DFT results

Calculations on a neutral Te interstitial in W2TiMoTe8 [P-6m2] (36-atom cell, from the pure elements) with r²SCAN+rVV10 (remark: doubtful: the cells may differ in a second way, such as a distortion that only some of them made, so their differences needn't come from the stated change) yield a formation enthalpy of 1.76 eV. With DFT-r2SCAN, we obtain for neutral Ga_Mo in tetragonal MoGa3 [P42/mnm] (Ga-rich case, periodic cell with 32 atoms) a formation enthalpy of 1.13 eV. Calculations on neutral S_Pd (site 1 of 2) in monoclinic SrPd2S4 [P21/m] (28-atom supercell, referenced to the pure elements) with DFT-HSE06 (remark: doubtful: it includes the strain energy of another functional's geometry) yield a formation enthalpy of 2.72 eV. With r²SCAN+D3(BJ)-ATM, we obtain for neutral V_Ag (next to 9 Ag and 3 Au) in trigonal Au3Ag7Al [P3] (33-atom supercell, referenced to the pure elements) a formation enthalpy of 0.69 eV. With DFT-HSE06, we obtain for a neutral O interstitial in ZrRh3Ge2 [P63/mmc] (36-atom cell, from the pure elements) (remark: doubtful: it includes the strain energy of another functional's geometry) a formation enthalpy of -1.27 eV. With MACE-MPA-0 (machine-learned potential), we obtain for neutral V_Ni (next to 6 Ag and 6 Ni) in trigonal Ni7Ag2 [P-31m] (Ni-rich case, periodic cell with 27 atoms) a formation enthalpy of 0.47 eV. With DFT-r2SCAN, we obtain for neutral V_O (site 3 of 3) in trigonal CdZn5O6 [P31m] (36-atom supercell, referenced to the pure elements) a formation enthalpy of 3.82 eV. Calculations on a neutral O interstitial in Y2Sc4O9 [Cm] (30-atom cell, from the pure elements) with DFT-PBEsol yield a formation enthalpy of 0.99 eV. Calculations on a neutral Ge-on-Ru antisite in Ru2GeSi [Fm-3m] (32-atom cell, from the pure elements) with DFT-PBEsol yield a formation enthalpy of 4.03 eV. With DFT-HSE06, we obtain for neutral Sc_Pd (site 3 of 5) in tetragonal ScPd14Ag [P4/mmm] (32-atom supercell, referenced to the pure elements) (remark: doubtful: it includes the strain energy of another functional's geometry) a formation enthalpy of -4.18 eV. Calculations on neutral V_Zr (next to 6 S) in trigonal Zr2Sn3S5Se5 [P3m1] (45-atom supercell, referenced to the pure elements) with HSE06+D3(BJ) (remark: doubtful: it includes the strain energy of another functional's geometry) yield a formation enthalpy of 9.44 eV. Calculations on a neutral Li vacancy (site 2 of 2) in NaLi2BiBr6 [R3] (40-atom cell, from the pure elements) with DFT-PBEsol yield a formation enthalpy of 3.87 eV. With r²SCAN+SOC, we obtain for neutral V_Hf in trigonal HfWN [P3m1] (27-atom supercell, referenced to the pure elements) a formation enthalpy of 2.82 eV. Calculations on neutral V_Ta (site 4 of 5) in triclinic Hf2Ta5MoC6 [P1] (28-atom supercell, referenced to the pure elements) with MS-B86bl (remark: doubtful: it includes the strain energy of another functional's geometry) yield a formation enthalpy of 5.08 eV. Calculations on a neutral Fe vacancy in FeRhNi6 [P4/mmm] (32-atom cell, from the pure elements) with DFT-PBEsol yield a formation enthalpy of 1.76 eV. With OFR2, we obtain for neutral V_Ba in rhombohedral BaSnO3 [R-3] (40-atom supercell, referenced to the pure elements) (remark: doubtful: it includes the strain energy of another functional's geometry) a formation enthalpy of 7.92 eV.